Simulation summary

formula	space group	system	theory	result
Na$_2$TlNbO$_4$	I$\bar{4}$2m	-2% biaxial strain parallel to (001)	GAM	total energy per atom referenced to zero strain 1.594 meV per atom; mean in-plane stress (negative in compression) -0.731 GPa
Be3ZnSeTe3	Pm	-1% biaxial strain in the (100) plane	PET-OMAD-S (machine-learned potential)	total energy per atom referenced to zero strain 1.964 meV per atom; mean in-plane stress (negative in compression) -1.409 GPa
magnesium monoxide (MgO)	-	ε_[001] = +2%, uniaxial	optPBE-vdW	total energy per atom referenced to zero strain 2.538 meV per atom; uniaxial tensile stress (negative in compression) 4.296 GPa
YGe$_3$	Cmcm	ε_[010] = +1%, uniaxial	CHGNet 0.3.0 (machine-learned potential)	total energy per atom referenced to zero strain 0.209 meV per atom; uniaxial tensile stress (negative in compression) 0.350 GPa
RbMgAgTe$_2$	I$\bar{4}$m2	ε_[001] = -1%, uniaxial	DFT-r2SCAN	total energy per atom referenced to zero strain 0.312 meV per atom; uniaxial tensile stress (negative in compression) -0.314 GPa
InAl$_3$PAs$_3$	Pmm2	ε_[010] = -1%, uniaxial	DFT-PBEsol	total energy per atom referenced to zero strain 0.741 meV per atom; uniaxial tensile stress (negative in compression) -1.018 GPa
In$_2$Al$_4$P$_3$As$_3$	P3m1	-1% biaxial strain parallel to (0001)	DFT-PBEsol	total energy per atom referenced to zero strain 2.259 meV per atom; mean in-plane stress (negative in compression) -1.576 GPa
AlB$_3$N$_4$	P$\bar{4}$m2	+3.6% biaxial strain parallel to (001)	GFN1-xTB (tight binding)	total energy per atom referenced to zero strain 31.27 meV per atom; mean in-plane stress (negative in compression) 18.39 GPa